Simulation summary

PBE+D3 gives trigonal CdHgSeTe(112̄0) (space group P3m1) (11.4 Å thick film) an EA of 4.38 eV.